DFT results

Task: estimate the transition-state theory on rev-vdW-DF2 with r2SCAN+rVV10's prefactor result for a single W adatom on TiN(111), with a full layer of O in the places of the next N (remark: the same calculation in r2SCAN+rVV10 missed its lab check on barriers; an idealized termination).
Answer: adatom hop rate per path along the easy diffusion direction at 25 °C 4.4e-12 s⁻¹, adatom hop rate per path along the easy diffusion direction at 100 °C 3e-07 s⁻¹, adatom hop rate per path along the easy diffusion direction at 250 °C 0.097 s⁻¹ and adatom hop rate per path along the easy diffusion direction at 400 °C 110 s⁻¹

Task: estimate the ωB97M-V//ωB97X-D3(BJ) result for gaseous ZnBr2 (name: zinc dibromide).
Answer: Zn 4s character of the excess-electron orbital in the relaxed anion 54 %, Br 4p character of the excess-electron orbital in the relaxed anion 28 %, fraction of the relaxed anion's excess-electron orbital outside the occupied free-atom shells 16 % and r.m.s. radius of the attached electron's orbital in the geometry-optimised anion 2.2 Å

Q: What does RPBE//rev-vdW-DF2 give for the reaction AlCpCl2* → AlCl2* + (Cp)* on Al/Ir-terminated IrAl(110)?
A: The ETS − EIS, with the adsorbed reactant as initial state is 0.81 eV and the transition-state energy referenced to the vapor-phase reactant is -0.52 eV.

Q: What does RPBE + a wind-force scattering model give for the hop of a host Ti atom into an adjacent Ti vacancy in orthorhombic Al2Ti in No. 65 (jump distance 3.78 Å, fractional displacement (0, -0.31, 0), cell with a < b) (remark: the same calculation in r2SCAN missed its lab check; may depend on the cell's size; another atom leaves its site on the way; the calculated sign isn't robust; its sign is often wrong in transition metals)?
A: The K (= Z*w·ρ, j ∥ jump direction, negative along the electron flow) is 15 uOhm cm.

Q: What does r2SCAN-D4//ωB97X-D3(BJ) give for the gas-phase dissociation Al(OiPr)3 → Al(OiPr)2 + OiPr (remark: not checked against measurements)?
A: The bond dissociation energy (BDE) at 0 K is 4.72 eV.

Task: estimate the transition-state theory on optB88-vdW//r2SCAN+rVV10 result for the reaction O-H* + Ge2H6 → O-GeH3* + GeH4 on dried a-SiO2 substrate with strained Si exposed at the surface and free OH at 1.4 groups/nm² (supercell area 1.45 nm², p_gas = 10 Pa) (remark: r2SCAN+rVV10 missed its lab check on sticking probabilities; one patch of a glass that a learned potential made; the slab has a lower form; with estimated vibrations).
Answer: log10 of the rate constant from the adsorbed state in s⁻¹ at 250 °C -8.9

Q: What does LAK give for skutterudite SrRu4Sb12 (relaxed using the r2SCAN functional)?
A: The average Fermi velocity is 3.07 ×10⁵ m/s.

Q: What does RPBE on rescaled r2SCAN geometries give for a free-standing 1.04 nm thick (100) film of RuAl in Pm-3m (7 atomic layers, both faces Al-terminated) (remark: this method missed its lab check on elements' work functions)?
A: The work function is 3.14 eV.

Task: estimate the ωB97M-V//ωB97X-D3(BJ) result for the fragmentation of gaseous OF⁺ to O⁺ and neutral F (remark: not checked against measurements; unsure, as CCSD(T) disagrees).
Answer: dissociation energy D_0 3.39 eV

Task: estimate the r2SCAN+rVV10 result for polar orthorhombic (Pca21) ZrO2 with Ga on 6.25% of the cation sites and compensating vacancies on 1.56% of the O sites ((111) film at +1% biaxial strain, one quasi-random Zr30Ga2O63 cell) (remark: not checked against measurements).
Answer: mean static dielectric constant at fixed strain 28.2, static dielectric constant perpendicular to the film plane at constant strain 29.7, average ion-clamped dielectric constant ε∞ 4.98, clamped static relative permittivity along a (long axis) 21.4, static dielectric tensor component ε22 at constant strain 28.7 and κ along the polar axis c (static, fixed strain) 34.5

Q: What does optB88-vdW//rev-vdW-DF2 give for orthorhombic Ru4Si3 in No. 62 (remark: not checked against measurements)?
A: The harmonic ΔG of formation at 200 °C is -0.424 eV per atom, the harmonic ΔG of formation at 300 °C is -0.426 eV per atom and the harmonic ΔG of formation at 400 °C is -0.428 eV per atom.

Task: estimate the r2SCAN+rVV10 result for the reaction O-H* + HfCl4 → O-HfCl3* + HCl (first ligand exchange) on hydroxylated MgO(111) with 13.1 bridging OH groups nm⁻² (0.91 nm² surface cell) (remark: not checked against measurements).
Answer: pre-reaction adsorption energy, negative when bound -2.52 eV, E_rxn (separated products vs. separated reactants) -2.04 eV, ΔE_rxn from the separated reactants to the adsorbed products, prior to desorption -2.47 eV and energy of desorption of the gaseous product 0.43 eV

Q: What does ωB97M-V//ωB97X-D3(BJ) give for the unimolecular decomposition of AlOF2(g) to AlOF(g) and F(g) (remark: not checked against measurements)?
A: The bond dissociation energy (BDE) at 0 K is 4.97 eV.

Task: estimate the ωB97M-V without VV10//ωB97X-D3(BJ) result for gaseous IrOBr2 (name: dibromooxoiridium).
Answer: permanent dipole moment (PDM) 0.57 D

Q: What does rev-vdW-DF2 on r2SCAN+rVV10 geometries give for single Sr atom on defective monolayer h-BN (divacancy, free-standing) (remark: the same calculation in r2SCAN+rVV10 missed its lab check)?
A: The Eb at the lowest-energy site, relative to the free atom (positive = bound) is 6.05 eV, the penetration transition-state energy vs. free atom is -2.37 eV, the energy change from an adatom on the pristine sheet to the most stable site is -5.82 eV and the energy at the top of the pass-through path measured from the adatom state on the pristine monolayer is -2.14 eV.

Task: estimate the HSE06 + Boltzmann transport with a constant mean free path result for hexagonal NaHg2 in No. 191 (relaxed using the r2SCAN functional) (remark: not checked against measurements; the lattice has imaginary phonons at 295 K in one or more functionals).
Answer: orbital MR (B ⊥ I, Bλ = 100 T nm, three-axis average) 1.1 %, orbital MR (B ⊥ I, Bλ = 1000 T nm, three-axis average) 27 %, orbital magnetoresistance with field parallel to current (average of three axes, B times mean free path = 100 T nm) 0.35 % and orbital magnetoresistance with field parallel to current (average of three axes, B times mean free path = 1000 T nm) 8.0 %

Task: estimate the ωB97X-D3(BJ) result for the gas-phase ZnCl2···Al(C2H5)3 adduct formed prior to ligand exchange to Zn(C2H5)Cl and Al(C2H5)2Cl (calculated as a singlet).
Answer: separation of the aluminum and chlorine atoms between which the reaction forms a bond 2.43 Å and Al-Cl MBO (bond formed on reaction) 0.38

Q: What does scalar-relativistic MP2 give for an isolated neutral Sr–Ta atom pair (lowest-energy state found, separate α and β spatial orbitals) (remark: less sure, as one determinant describes the pair poorly; unlike r2SCAN's)?
A: The Nα − Nβ at R = 2.2 Å is 1.

Task: estimate the DFT-HSE06 result for vacancy-assisted diffusion of substitutional F on O sites in ZnO (path: the lowest for long-range travel within one plane, charge +1) (remark: not checked against measurements).
Answer: diffusion barrier 2.43 eV

Q: What does RPBE at r2SCAN's lattice give for B_{Al} in AlN (charge state 0, C_3v symmetry)?
A: The average distance between the defect B atom and 4 neighboring N atoms is 1.669 Å.

Task: estimate the r2SCAN+rVV10//rev-vdW-DF2 result for c-[CH(SiCl3)CHCHCHCH] adsorbed on CoSi2(111) with Si termination (remark: the same calculation in rev-vdW-DF2 missed its lab check on binding energies).
Answer: adsorption Gibbs free energy ΔG_ads(T, p) at T = 200 °C and p = 10 Pa, harmonic approximation 0.52 eV, adsorption Gibbs free energy ΔG_ads(T, p) at T = 300 °C and p = 10 Pa, harmonic approximation 0.80 eV and adsorption Gibbs free energy ΔG_ads(T, p) at T = 400 °C and p = 10 Pa, harmonic approximation 1.07 eV

Task: estimate the DFT-HSE06 result for dangling bond on a silicon atom with two nitrogen and one oxygen nearest neighbors, in the vicinity of the Si4O5N2/Si(001) interface (1.9 Å into the amorphous Si4O5N2 from interface 1, total charge 0, reaction: Si-H + NH3 → Si-NH2 + H2) (remark: one path at one site in one model; a route with other bond changes is lower; an end point may not be fully relaxed; more than one step, with one saddle converged; the path dips below its start; not checked against measurements).
Answer: ΔE‡ (forward) 2.38 eV

Task: estimate the r2SCAN-D4//ωB97X-D3(BJ) result for the gas-phase dissociative ionization e⁻ + BHMeCl → BHMe⁺ + Cl + 2 e⁻ (remark: not checked against measurements).
Answer: thermodynamic threshold (T = 0 K) 12.37 eV

Q: What does HSE06 ΔSCF on r2SCAN+rVV10 geometries give for a C atom (in CHF2; bonded to H and 2 F, and to O of the surface) of reacted CF2 (turned into CHF2 (with H from the slab, on O)) on OH/H-terminated Si(100)-(2×1) (one of each per dimer, all OH on the same side of the dimer row) (adsorbate coverage of 0.85 per nm²) (remark: other products may be lower; less sure, as electrons probably drifted into a level that the hole pulls down)?
A: The C 1s core ionization energy (relative to the vacuum level of the surface with no adsorbate, calibrated using one experimental peak) is 295.57 eV.

Task: estimate the PBEsol + dilute-defect thermodynamics result for cubic RuSi in No. 221 (0.2 at.% Ru-rich) (remark: the same calculation in r2SCAN missed its lab check on diffusion in compounds).
Answer: Ea,eff(V_Ru, 300 °C), formation plus migration 5.76 eV, Ea,eff(V_Si, 300 °C), formation plus migration 1.99 eV, Arrhenius activation energy of Ru antisite-vacancy pair diffusion at 300 °C, including defect formation and migration 4.38 eV and Q2V,eff at 300 °C (E_f,2V + Em,2V) 4.31 eV

Task: estimate the r2SCAN+rVV10 with HSE06 band edges result for Cl_{S} in 2H-WS2 (remark: a charge may not be stable; this method missed its lab check).
Answer: ε(0/−1) − Ev 1.53 eV and Ec − ε(0/−1) 0.05 eV

Q: What does ωB97M-V without VV10//ωB97X-D3(BJ) give for gaseous AlMe2(NCO) (name: (isocyanato)dimethylaluminium)?
A: The permanent dipole moment (PDM) is 3.06 D.

Q: What does DFT-r2SCAN give for wurtzite Al0.67Sc0.33N with substitutional Mg on 18.8% of cations, charge-compensated by N vacancies on 6.25% of the N sublattice (0 GPa, Al23Sc16Mg9N45 quasirandom supercell, single configuration, one polar domain) (remark: not checked against measurements)?
A: The piezoelectric coefficient e33 is 2.70 C/m2, the piezoelectric coefficient e31 is -0.50 C/m2, the piezoelectric coefficient e15 is -0.18 C/m2 and the thin-film piezoelectric stress constant e31,f (clamped) is -2.90 C/m2.

Q: What does RPBE ΔSCF on r2SCAN+rVV10 geometries give for an N atom (bonded to 2 C and Zr; one of 3 alike) of intact adsorbed Zr(NMe2)4 on Ru(0001) fully covered with fcc-site H (adsorbate coverage of 0.99 per nm²) (remark: not checked against measurements; partly dissociated, with a bond stretched by over 18%; a bond of the surface opens; the hole is probably overscreened in this small cell; a charge-transfer final state, so the main line may lie higher)?
A: The N 1s core-electron binding energy shift ΔCEBE relative to N with 2 C and Zr as bonded neighbours in Zr(NMe2)4 vapour, after adding the work function of the surface without the adsorbate is -0.36 eV.

Task: estimate the HSE06 + transition-state theory with a kT/h prefactor result for a Si_3≡Si• defect near the interface of the HfO2/SiO2/Si(001) stack (0.6 Å into the Si from interface 4, the lower (001) face of Si against SiO2, total charge 0, reaction: Si-H → H in one of that atom's back bonds) (remark: one path at one site in one model; this method missed its lab check).
Answer: log10(kf/s⁻¹) with zero-point energy correction at 125 °C -5.5, log10(kf/s⁻¹) with zero-point energy correction at 400 °C 2.3, decadic logarithm of the ZPVE-corrected rate constant of the reverse reaction in s⁻¹ at 125 °C 10.6 and decadic logarithm of the ZPVE-corrected rate constant of the reverse reaction in s⁻¹ at 400 °C 11.8

Task: estimate the PBE0-D3(BJ) result for the gas-phase reaction IrCp(C2H4)(CO) → IrCp(C2H4) + CO (remark: not checked against measurements).
Answer: bond strength as the dissociation enthalpy at T = 298 K 268.7 kJ/mol and entropy of reaction, ΔS_rxn (T = 298 K, P = 1 bar) 159 J/(mol K)

Task: estimate the HSE06 ΔSCF on r2SCAN+rVV10 geometries result for a Cl atom (in ClMoO2; bonded to Mo) of reacted MoO2Cl2 (split into ClMoO2 (on Ga and O) and Cl (on Zn)) on pristine surface of amorphous InGaZnO4 (adsorbate coverage of 0.86 per nm²) (remark: not checked against measurements; one small patch, and a learned potential made the glass; other products may be lower).
Answer: Cl 2p3/2 XPS chemical shift referenced to the Cl atom bonded to Mo in the free MoO2Cl2 molecule -0.42 eV